Calculated properties

With r2SCAN+D3(BJ), we obtain for a Pd atom occupying a Ga lattice site in β-gallium(II) selenide (space group #194) (1 out of 16) (remark: doubtful) a substitution energy of 2.0 eV.
Calculations on an Ir atom occupying a Ge lattice site in Ge$_{3}$Ti$_{5}$ (space group #193) (1 out of 12) with LDA yield a D(E) averaged from about 0.4 eV below to about 0.4 eV above E$_{F}$ of 0.846 states/eV per atom.
Calculations on B substituting for Si (site 3 of 9) in Sn7Si9 (space group Cm) (1 in 27) with HSE06 (remark: doubtful: it includes the strain energy of another functional's geometry) yield a substitution energy of 0.6 eV.
With HSE06, we obtain for the (11$\bar{2}$0) face of Cd$_{2}$Mg$_{2}$Se$_{3}$Te (space group #160) (thickness t = 8.7 Å) a surface energy of 0.3 J m-2.
With r2SCAN, we obtain for a La atom occupying a Ca lattice site (site 2 of 2) in As$_{2}$Ca$_{3}$P (space group #189) (1 out of 18) a lattice constant a of 7.772 Å, a lattice parameter c of 5.915 Å, an average distance from the dopant site to its 6 nearest neighbors of 3.009 Å and a change in average atomic volume of 0.762 %.
Calculations on a P atom occupying a N lattice site in pyrite-type GeN$_{2}$ (1 out of 16) with DSH yield a theoretical widest gap in the density of states around E$_{F}$ of 3.045 eV and a theoretical E$_{LUMO}$ − E$_{HOMO}$ of 3.045 eV.
With r2SCAN, we obtain for a neutral Ge interstitial in YMn2Ge2 (space group I4/mmm) (25-atom cell) a maximum host-atom displacement Δr$_{max}$ of 0.688 Å.
With PET-OMat-S (machine-learned potential), we obtain for CaIn$_{4}$Ni (space group #63) a heat of formation of -0.3 eV atom⁻¹.
Calculations on the (100) face of HfNbPd (space group #129) (thickness t = 6.8 Å) with BEEF-vdW yield a work function φ of 3.8 eV.
With r2SCAN+rVV10, we obtain for Li substituting for Ni in Sc4Ni2ZnGa (space group R-3m) (1 in 8) a substitution energy of 0.8 eV.
With SevenNet-l3i5 (machine-learned potential), we obtain for cubic calcium hexafluorozirconate (space group #225) a V/N of 20 A^3/atom.
With HSE06, we obtain for a Mn atom occupying a Co lattice site in CoIr$_{7}$ (space group #225) (1 out of 4) a D(E) averaged from about 0.4 eV below to about 0.4 eV above E$_{F}$ of 0.577 states/eV per atom, a spin polarisation near the Fermi level of -1.35 % and a maximum spin magnetic moment on a single atom of 4.215 μB.